Simulation summary

Formula & Space group & System & Functional & Remark & Result \\
\hline
tetragonal Dy2SbO2 & I4/mmm, #139 & - & DFT (r2SCAN) & - & net magnetic moment 1.97 μB per atom \\
hexagonal Ca3PdGa3Ge2 & P-62m, #189 & +3% biaxial strain in the (0001) plane & DFT (r2SCAN) & - & lattice constant a 7.175 Å; lattice constant c 4.278 Å; density 5.059 g/cm³; mean distance to the nearest neighbour 2.838 Å; shortest distance from Ca to its first shell of neighbours 3.010 Å; longest distance from Ca to its first shell of neighbours 3.724 Å \\
hexagonal VMnCo6 & P-6m2, #187 & - & PET-OMat-S (machine-learned potential) & - & bulk modulus 167 GPa \\
MgNa2SnS4 & P-42m & - & GW (G₀W₀@r2SCAN) & - & calculated band gap 3.53 eV \\
monoclinic Fe3Rh2PtNi2 & Cm, #8 & - & DFT (r2SCAN) & - & calculated band gap 0.00 eV \\
rhombohedral InGa2B2Bi5 & R3m, #160 & +3.6% biaxial strain in the (0001) plane, other dimensions held & DFT (r2SCAN) & doubtful & energy relative to the unstrained cell 22.47 meV/atom \\
HfV4C4P & I4/mmm & - & DFT-PBEsol & - & formation energy -0.21 eV per atom \\
monoclinic Li2CdGeSe3Te & Cm, #8 & - & DFT-PBEsol & doubtful & hole mass (harmonic mean over directions) 0.749 m_e \\